{"formula": "molybdenum cobalt boride (MoCoB)", "sg": "Pnma", "case": "structure optimized with r2SCAN, axes chosen so that c > a > b", "xc": "HSE06 + Boltzmann transport with a constant mean free path", "remark": "the same calculation in r2SCAN missed its lab check", "ordinary Hall effect (OHE) coefficient in a weak a-axis magnetic field at 295 K (negative for electrons) [×10⁻¹⁰ m³/C]": 6.84, "ordinary Hall effect (OHE) coefficient in a weak b-axis magnetic field at 295 K (negative for electrons) [×10⁻¹⁰ m³/C]": 8.11, "low-field ordinary RH (295 K, H ∥ c) [×10⁻¹⁰ m³/C]": -7.32, "directional mean of the ordinary Hall coefficient for ωcτ ≪ 1 at 295 K (RH < 0 for electrons) [×10⁻¹⁰ m³/C]": 2.54}
{"formula": "YOsB4", "sg": "Pbam", "case": "r2SCAN structure, axes c < a < b", "xc": "PBEsol + Boltzmann transport with a constant mean free path", "remark": "the same calculation in r2SCAN missed its lab check", "ordinary Hall effect (OHE) coefficient in a weak a-axis magnetic field at 295 K (negative for electrons) [×10⁻¹⁰ m³/C]": -7.58, "ordinary Hall effect (OHE) coefficient in a weak b-axis magnetic field at 295 K (negative for electrons) [×10⁻¹⁰ m³/C]": -8.63, "low-field ordinary RH (295 K, H ∥ c) [×10⁻¹⁰ m³/C]": -8.52, "directional mean of the ordinary Hall coefficient for ωcτ ≪ 1 at 295 K (RH < 0 for electrons) [×10⁻¹⁰ m³/C]": -8.24}
{"formula": "barium germanide (Ba3Ge5)", "sg": "Cmcm", "case": "structure optimized with r2SCAN, axes chosen so that c > a > b", "xc": "HSE06 + Boltzmann transport with a constant relaxation time", "remark": "the same calculation in r2SCAN missed its lab check on Hall coefficients for a constant mean free path; a component's sign depends on the scattering that is assumed", "ordinary Hall effect (OHE) coefficient in a weak a-axis magnetic field at 295 K (negative for electrons) [×10⁻¹⁰ m³/C]": 10.1, "ordinary Hall effect (OHE) coefficient in a weak b-axis magnetic field at 295 K (negative for electrons) [×10⁻¹⁰ m³/C]": 8.60, "low-field ordinary RH (295 K, H ∥ c) [×10⁻¹⁰ m³/C]": 0.263, "directional mean of the ordinary Hall coefficient for ωcτ ≪ 1 at 295 K (RH < 0 for electrons) [×10⁻¹⁰ m³/C]": 6.31}
{"formula": "intermetallic Ca2MgPd2", "sg": "Immm", "case": "crystal structure from r²SCAN, cell edges a, b, c in order of increasing length", "xc": "r2SCAN + Boltzmann transport with a constant mean free path", "remark": "this method missed its lab check; the mean Hall coefficient's sign depends on the scattering that is assumed; the bands' parts of the mean Hall coefficient nearly cancel, so unequal scattering could change even its sign", "ordinary Hall effect (OHE) coefficient in a weak a-axis magnetic field at 295 K (negative for electrons) [×10⁻¹⁰ m³/C]": 0.817, "ordinary Hall effect (OHE) coefficient in a weak b-axis magnetic field at 295 K (negative for electrons) [×10⁻¹⁰ m³/C]": 0.738, "low-field ordinary RH (295 K, H ∥ c) [×10⁻¹⁰ m³/C]": 0.059, "directional mean of the ordinary Hall coefficient for ωcτ ≪ 1 at 295 K (RH < 0 for electrons) [×10⁻¹⁰ m³/C]": 0.538}
{"formula": "intermetallic Nb2Be17", "sg": "R-3m", "case": "after r2SCAN structural relaxation", "xc": "HSE06 + Boltzmann transport with a constant relaxation time", "remark": "the same calculation in r2SCAN missed its lab check on Hall coefficients for a constant mean free path", "ordinary Hall effect (OHE) coefficient in a weak a-axis magnetic field at 295 K (negative for electrons) [×10⁻¹⁰ m³/C]": 4.79, "low-field ordinary RH (295 K, H ∥ c) [×10⁻¹⁰ m³/C]": 1.11, "directional mean of the ordinary Hall coefficient for ωcτ ≪ 1 at 295 K (RH < 0 for electrons) [×10⁻¹⁰ m³/C]": 3.56}
{"formula": "CoGa3", "sg": "P42/mnm", "case": "r2SCAN structure", "xc": "HSE06 + Boltzmann transport with a constant mean free path", "remark": "the same calculation in r2SCAN missed its lab check; the mean Hall coefficient's sign depends on the scattering that is assumed", "ordinary Hall effect (OHE) coefficient in a weak a-axis magnetic field at 295 K (negative for electrons) [×10⁻¹⁰ m³/C]": 8.44, "low-field ordinary RH (295 K, H ∥ c) [×10⁻¹⁰ m³/C]": -8.89, "directional mean of the ordinary Hall coefficient for ωcτ ≪ 1 at 295 K (RH < 0 for electrons) [×10⁻¹⁰ m³/C]": 2.66}
{"formula": "Mo2N", "sg": "I41/amd", "case": "r2SCAN structure", "xc": "r2SCAN + Boltzmann transport with a constant mean free path", "remark": "this method missed its lab check; the lattice has imaginary phonons at 295 K in one or more functionals", "ordinary Hall effect (OHE) coefficient in a weak a-axis magnetic field at 295 K (negative for electrons) [×10⁻¹⁰ m³/C]": -1.37, "low-field ordinary RH (295 K, H ∥ c) [×10⁻¹⁰ m³/C]": -1.73, "directional mean of the ordinary Hall coefficient for ωcτ ≪ 1 at 295 K (RH < 0 for electrons) [×10⁻¹⁰ m³/C]": -1.49}
{"formula": "palladium copper boride (Pd5Cu5B2)", "sg": "F-43m", "case": "after r2SCAN structural relaxation", "xc": "HSE06 + Boltzmann transport with a constant mean free path", "remark": "the same calculation in r2SCAN missed its lab check; may not be converged", "ordinary Hall coefficient R0 in the weak-field limit at 295 K (negative for electron-like carriers) [×10⁻¹⁰ m³/C]": -5.95}
{"formula": "PdSbSe", "sg": "P213", "case": "after r2SCAN structural relaxation", "xc": "r2SCAN+SOC + Boltzmann transport with a constant relaxation time", "remark": "the same calculation in r2SCAN missed its lab check on Hall coefficients for a constant mean free path; the mean Hall coefficient's sign depends on the scattering that is assumed", "ordinary Hall coefficient R0 in the weak-field limit at 295 K (negative for electron-like carriers) [×10⁻¹⁰ m³/C]": -8.53}
{"formula": "δ-ZrH2", "case": "after r2SCAN structural relaxation", "xc": "r2SCAN+SOC + Boltzmann transport with a constant mean free path", "remark": "the same calculation in r2SCAN missed its lab check; the lattice has imaginary phonons at 295 K in one or more functionals", "ordinary Hall coefficient R0 in the weak-field limit at 295 K (negative for electron-like carriers) [×10⁻¹⁰ m³/C]": -1.35}
{"formula": "intermetallic LaRhIn", "sg": "P-62m", "case": "after r2SCAN structural relaxation", "xc": "r2SCAN + Boltzmann transport with a constant mean free path", "remark": "this method missed its lab check; a component's sign depends on the scattering that is assumed; the bands' parts of the mean Hall coefficient nearly cancel, so unequal scattering could change even its sign", "ordinary Hall effect (OHE) coefficient in a weak a-axis magnetic field at 295 K (negative for electrons) [×10⁻¹⁰ m³/C]": -1.27, "low-field ordinary RH (295 K, H ∥ c) [×10⁻¹⁰ m³/C]": 1.64, "directional mean of the ordinary Hall coefficient for ωcτ ≪ 1 at 295 K (RH < 0 for electrons) [×10⁻¹⁰ m³/C]": -0.298}
{"formula": "IrIn3", "sg": "Pnma", "case": "r2SCAN structure, axes c < a < b", "xc": "r2SCAN + Boltzmann transport with a constant mean free path", "remark": "this method missed its lab check; the bands' parts of the mean Hall coefficient nearly cancel, so unequal scattering could change even its sign", "ordinary Hall effect (OHE) coefficient in a weak a-axis magnetic field at 295 K (negative for electrons) [×10⁻¹⁰ m³/C]": 0.459, "ordinary Hall effect (OHE) coefficient in a weak b-axis magnetic field at 295 K (negative for electrons) [×10⁻¹⁰ m³/C]": 2.17, "low-field ordinary RH (295 K, H ∥ c) [×10⁻¹⁰ m³/C]": 3.81, "directional mean of the ordinary Hall coefficient for ωcτ ≪ 1 at 295 K (RH < 0 for electrons) [×10⁻¹⁰ m³/C]": 2.14}
{"formula": "Nb2InC MAX phase", "sg": "P63/mmc", "case": "r2SCAN structure", "xc": "LAK + Boltzmann transport with a constant mean free path", "remark": "the same calculation in r2SCAN missed its lab check", "ordinary Hall effect (OHE) coefficient in a weak a-axis magnetic field at 295 K (negative for electrons) [×10⁻¹⁰ m³/C]": -1.02, "low-field ordinary RH (295 K, H ∥ c) [×10⁻¹⁰ m³/C]": 0.742, "directional mean of the ordinary Hall coefficient for ωcτ ≪ 1 at 295 K (RH < 0 for electrons) [×10⁻¹⁰ m³/C]": -0.431}
{"formula": "titanium copper germanide (TiCuGe)", "sg": "Pnma", "case": "structure optimized with r2SCAN, axes chosen so that c > a > b", "xc": "PBEsol + Boltzmann transport with a constant relaxation time", "remark": "the same calculation in r2SCAN missed its lab check on Hall coefficients for a constant mean free path", "ordinary Hall effect (OHE) coefficient in a weak a-axis magnetic field at 295 K (negative for electrons) [×10⁻¹⁰ m³/C]": 0.406, "ordinary Hall effect (OHE) coefficient in a weak b-axis magnetic field at 295 K (negative for electrons) [×10⁻¹⁰ m³/C]": 5.92, "low-field ordinary RH (295 K, H ∥ c) [×10⁻¹⁰ m³/C]": 4.42, "directional mean of the ordinary Hall coefficient for ωcτ ≪ 1 at 295 K (RH < 0 for electrons) [×10⁻¹⁰ m³/C]": 3.58}
{"formula": "palladium tin silicide (Pd5SnSi)", "sg": "P4/mmm", "xc": "r2SCAN + Boltzmann transport with electron-phonon scattering", "remark": "this method missed its lab check on Hall coefficients for a constant mean free path", "ordinary Hall effect (OHE) coefficient in a weak a-axis magnetic field at 295 K (negative for electrons) [×10⁻¹⁰ m³/C]": 4.98, "low-field ordinary RH (295 K, H ∥ c) [×10⁻¹⁰ m³/C]": 0.821, "directional mean of the ordinary Hall coefficient for ωcτ ≪ 1 at 295 K (RH < 0 for electrons) [×10⁻¹⁰ m³/C]": 3.60, "phonon-limited μH at 295 K (from directional averages) [cm2/V·s]": 28}
{"formula": "pyrite-type RhSe2", "sg": "Pa-3", "case": "after r2SCAN structural relaxation", "xc": "HSE06 + Boltzmann transport with a constant relaxation time", "remark": "the same calculation in r2SCAN missed its lab check on Hall coefficients for a constant mean free path", "ordinary Hall coefficient R0 in the weak-field limit at 295 K (negative for electron-like carriers) [×10⁻¹⁰ m³/C]": -2.73}